r2SCAN+rVV10 gives the removal of one surface atom as SiCl2(g) on Si(111), with one H on each top Si atom, after replacing 7.8 H per nm² by Cl (1.15 nm² cell) (remark: not checked against measurements; an upper bound) a ΔE$_{removal}$ at the most favorable site found, with any ligands drawn from the surface of 5.92 eV.